SiH2Cl2 adsorbed on bare β-Ga2O3(010), coverage 0.73 per nm², intact by r2SCAN+rVV10 (remark: not checked against measurements; the surface is metastable, as it has a lower form; at best metastable, as a reacted form is lower in r2SCAN+rVV10) → E_ad (negative values indicate attraction to the surface) -2.14 eV
SiHMe3 adsorbed on hydroxylated hexagonal La2O3(0001), with 10.0 OH per nm², coverage 0.83 × 10¹⁴ cm⁻², molecular state by r2SCAN+rVV10 (remark: not checked against measurements; one of several forms of this termination; the surface is metastable, as it has a lower form) → E_ad (negative values indicate attraction to the surface) -0.54 eV
W(NtBu)2(NMe2)2 adsorbed on bare α-quartz SiO2(0001), closed by siloxane bridges, coverage 0.70 × 10¹⁴ cm⁻², molecular state by r2SCAN+rVV10 (remark: not checked against measurements) → E_ad (negative values indicate attraction to the surface) -0.72 eV
MoCl5 adsorbed on B-precovered Mo(110) with 23.2 B atoms per nm², periodic surface cell of 1.12 square nanometres by rev-vdW-DF2 (remark: this method missed its lab check on clean surfaces) → adsorption energy, with more negative values meaning stronger binding -1.31 eV